DFT results

When hexagonal TaN (tantalum mononitride) (P-6m2) (WC-type structure, under a constant hydrostatic tension of 2 GPa, in tension along [0001], other stresses relaxed, stress and strain counted from the hydrostatic state) is calculated with r²SCAN (remark: past the first instability in r2SCAN), the volume change at 32.5% tensile strain is 28.1 %, the volume change at 35% tensile strain is 30.6 % and the volume change at 37.5% tensile strain is 32.6 %. When cubic GaAs (gallium(III) arsenide) (F-43m) (in biaxial tension in (100), equal strains in the plane, free along its normal) is calculated with r²SCAN, the relative volume change at 12% biaxial strain is 11.2 %, the relative volume change at 14% biaxial strain is 12.2 %, the relative volume change at 16% biaxial strain is 12.7 %, the relative volume change at 18% biaxial strain is 12.4 %, the relative volume change at 20% biaxial strain is 11.2 % and the relative volume change at 21.1% biaxial strain is 10.0 %. When MoSi2 (I4/mmm) (C11b structure, under a constant hydrostatic pressure of 8 GPa, in shear on (110) along [1-11], other stresses relaxed, stress and strain counted from the hydrostatic state) is calculated with r²SCAN, the change in volume when sheared to 21% strain is 2.2 %, the change in volume when sheared to 24.5% strain is 2.9 %, the change in volume when sheared to 28% strain is 3.6 % and the change in volume when sheared to 31.5% strain is 4.3 %. When WSi2 (I4/mmm) (C11b structure, under a constant hydrostatic tension of 2 GPa, in shear on (110) along [1-11], other stresses relaxed, stress and strain counted from the hydrostatic state) is calculated with r²SCAN, the change in volume when sheared to 21% strain is 2.8 %, the change in volume when sheared to 24.5% strain is 3.7 % and the change in volume when sheared to 28% strain is 4.7 %.